Calculated properties

At the LAK on r²SCAN geometries level, a Zn atom (bonded to 5 O; 2.01 Å from the defect) at an O vacancy (charge +2; the missing O was bonded to 2 In and 2 Zn; nearest metals Zn at 2.0 Å, In at 2.2 Å, In at 2.5 Å, Zn at 2.6 Å and Ga at 3.1 Å) in InGaZnO<sub>4</sub> with an amorphous structure (remark: such values missed their lab check; a learned potential made the glass; includes a lasting rearrangement of the glass; the sign means little, as η is near 1) shows a ⁶⁷Zn quadrupolar coupling constant C_Q of 21.5 MHz. According to HSE06, a missing O atom near the interface of SiO<sub>2</sub> with 4H-SiC(11-20) (distance to interface 2 = 3.0 Å, in a-SiO<sub>2</sub>, Si coordination number 2) (remark: one site in one model; this method missed its lab check; includes rebonding) has a mass-weighted distortion ΔQ (+2/0) of 12.1 amu^½ Å. At the ωB97M-V//ωB97X-D3(BJ) level, the gas-phase dissociation Si(allyl)Me3⁺ → SiMe3⁺ + allyl (remark: not checked against measurements) shows a ΔE<sub>diss</sub>(0 K) of 1.21 eV. According to PBEsol on HSE06 geometries, the model's 4 N atoms bonded to four Ga in the Al0.25Ga0.75N in a stack of pseudomorphic Al0.25Ga0.75N on GaN(0001) (remark: atoms' shifts narrowly missed their lab check; one small model of the interface; the alloy is an ordered stand-in; includes this model's interface dipole) has a mean initial-state N 1s binding energy shift relative to the average in the GaN interior of 0.01 eV, a minimum initial-state N 1s core-level shift relative to the mean line inside the GaN of 0.01 eV and a maximum initial-state N 1s binding energy shift relative to the average line inside the GaN of 0.01 eV. At the RPBE//rev-vdW-DF2 level, the reaction Ni(tmeda)Cl* → NiCl* + tmeda* on Ni/Si-terminated NiSi(111) (tmeda: tetramethylethylenediamine) (remark: this method puts whole depositions too far uphill) shows a reaction energy for separately adsorbed reactants and products of -0.16 eV. At the HSE06-D3(BJ)//r²SCAN+rVV10 level, the etch step (*Si)(*SiH)2SiH + HF(g) + HF(g) → (*Si)(*SiH)2SiF + HF(g) + H2(g) (HF replacing H, with a second HF as the proton's relay) on Si(110), with one H on each top Si atom (1.25 nm² cell) (remark: r2SCAN+rVV10 missed its lab check on barriers) shows an activation energy E<sub>a</sub> with respect to the adsorbed reactant state of 1.46 eV, an E(TS) − E(separated reactants) of 0.99 eV and a reverse barrier height measured from the adsorbed product state of 2.14 eV. At the harmonic transition-state theory on r²SCAN+rVV10//rev-vdW-DF2 level, the reaction AlH(CH3)2* + IrF6* → AlH(CH3)2F* + IrF5* on Al/Ir-terminated IrAl(110) (remark: the same calculation in rev-vdW-DF2 missed its lab check on barriers; a bond is so stretched that an adsorbate may be little more than its pieces; the surface itself rearranges; the barrier may be far too high, as the path may not begin at the reactant's lowest pose; the saddle is mainly another motion than the bond's breaking; further bonds break past the saddle) shows a log10 of the forward rate coefficient in s⁻¹ per surface site at 200 °C, for unit coverages of the reactants of 4.4, a log10 of the forward rate coefficient in s⁻¹ per surface site at 300 °C, for unit coverages of the reactants of 5.8 and a log10 of the forward rate coefficient in s⁻¹ per surface site at 400 °C, for unit coverages of the reactants of 6.8. At the r²SCAN-D4//ωB97X-D3(BJ) level, the dissociation of BF<sub>3</sub>(NH<sub>3</sub>) into BF<sub>2</sub>(NH<sub>3</sub>) and F in the gas phase (remark: not checked against measurements) shows a BDE at 0 K of 7.18 eV. At the r²SCAN+rVV10 level, the reaction Ru(EtCp)2 → C14H17Ru* + H* (by C-H scission; Ru(EtCp)2 = bis(ethylcyclopentadienyl)ruthenium) at a full inhibitor layer of acetylacetone (enol) (bound by Hacac → C5H7O2* + ½ H2; 2.5 per nm²) on clean (0001) surface of ruthenium (1.57 nm² periodic slab model) (remark: not checked against measurements; from a constrained structure, not a true saddle; the inhibitors move aside, over an unknown barrier) shows an apparent barrier (transition state vs. separated reactants) of 0.08 eV, a reaction barrier from the adsorbed state of 1.03 eV and an inhibitor-induced shift in transition-state energy (inhibited minus uninhibited surface, each at its best site) of 2.37 eV. At the r²SCAN level, aluminium nitride (AlN) (No. 186) (WZ phase, relaxed shear along [1-100] on (0001), constant P = −2 GPa, τ and γ referenced to the hydrostatic state) shows a separation of the aluminum–nitrogen neighbours most extended by the load when sheared to 0% strain of 1.893 angstrom, a separation of the aluminum–nitrogen neighbours most extended by the load when sheared to 1.4% strain of 1.897 angstrom, a separation of the aluminum–nitrogen neighbours most extended by the load when sheared to 3.5% strain of 1.902 angstrom, a separation of the aluminum–nitrogen neighbours most extended by the load when sheared to 7% strain of 1.913 angstrom, a separation of the aluminum–nitrogen neighbours most extended by the load when sheared to 10.5% strain of 1.925 angstrom and a separation of the aluminum–nitrogen neighbours most extended by the load when sheared to 14% strain of 1.937 angstrom. At the r²SCAN+rVV10 level, the reaction Si-H + H2O → Si-OH + H2 of one molecule with one Si-H bond in a-SiCN:H with 21 at.% H (modeled as Si<sub>46</sub>N<sub>32</sub>C<sub>26</sub>H<sub>28</sub>) (one typical 1.46 Å Si–H bond, bonded neighbours: 1 H and 3 N for the target Si, 1 Si for the outgoing H) (remark: not checked against measurements; the glass is a bond-switching model; other bonds change too; this glass's gap and easiest reactions may be those of defects) shows an initial-state energy (molecule next to the bond) referenced to the free gas and the bare glass of -0.38 eV. According to r²SCAN molecular dynamics, the recoil ejection of SiCl from the surface of Si0.5Ge0.5(100)-(2×1), with one Cl on each dimer atom (kick along the outward normal to the group SiCl as a whole, which has 1 Si-Si and 2 Si-Ge bonds to the surface and whose Si lies 2.05 Å below the highest atom, 1.22 nm² cell at 0 K, one trajectory after a recoil of 7.958 eV) has a z(12.23 fs) − z(0) for SiCl of 0.59 angstrom, a z(23.89 fs) − z(0) for SiCl of 1.07 angstrom, a z(37.22 fs) − z(0) for SiCl of 1.53 angstrom, a z(57.04 fs) − z(0) for SiCl of 2.08 angstrom, a z(74.9 fs) − z(0) for SiCl of 2.51 angstrom and a z(99.19 fs) − z(0) for SiCl of 3.03 angstrom.